antimony monophosphide (P-1, No. 2) / rVV10 / N(E) within ~0.2 eV of E_F: 0.184 states/eV per atom / average electron speed at the Fermi level: 9.351 10⁵ m/s
In3AlGa3P2As5 (Cm, No. 8) / r2SCAN meta-GGA / compression modulus: 69 GPa
Ga7P2Sb5 (Cm, No. 8) / r2SCAN meta-GGA / lattice parameter a: 7.285 Å / b-axis lattice constant: 4.206 Å / cell parameter along the c axis: 24.18 Å
Pb4SeTe3 (C2/m), neutral Te vacancy (site 1 of 3), 48-atom cell, from the pure elements / HSE06 hybrid DFT (remark: doubtful: it includes the strain energy of another functional's geometry) / defect formation enthalpy ΔH_f: 2.34 eV
L12 Mn3Sb (Pm-3m, No. 221), (111)-oriented surface, 4.3 Å thin film / r2SCAN meta-GGA / N(E) within ~0.2 eV of E_F: 1.004 states/eV per atom / spin polarization near E_F: -39.90 % / largest on-site spin moment: 3.757 μ_B
Y2Au4ZnGa3 (C222, No. 21), Ni atom occupying an Au lattice site (Ni_Au) (site 2 of 3), substitution level 1/12 / DFT (PBEsol) / substitution energy: 0.12 eV
hexagonal close-packed elemental ruthenium, substitutional Al (Al_Ru), substitution level 1/36 / BEEF-vdW / N(E) within ~0.4 eV of E_F: 0.916 states/eV per atom
Ga5Al2Sb7 (I-4m2), As substituting for Sb (site 4 of 4), 1 in 14 / HSE06 hybrid DFT / computed width of the largest electronic gap close to E_F: 1.044 eV / computed E_LUMO − E_HOMO: 1.044 eV
SnZnSeTe (Cm, No. 8), neutral missing Te atom (v_Te), periodic cell with 36 atoms / r2SCAN+rVV10 / average nearest-neighbor outward relaxation at the defect site: 0.505 Å / maximum host-atom displacement: 0.893 Å
TaMoO4 (I4_1md, No. 109), (110)-oriented surface, 9.7 Å thin film / HSE06 hybrid DFT / computed bandgap: 0.41 eV
LaY2Pd9 (P4/mmm, No. 123), Cu atom occupying a Pd lattice site (Cu_Pd) (site 2 of 4), substitution level 1/18 / HSE06 hybrid DFT (remark: doubtful: it includes the strain energy of another functional's geometry) / substitution energy: 0.71 eV
YCu4Ga8 (C2/m, No. 12), Au atom occupying a Cu lattice site (Au_Cu), substitution level 1/8 / r2SCAN+rVV10 / N(E) within ~0.4 eV of E_F: 0.272 states/eV per atom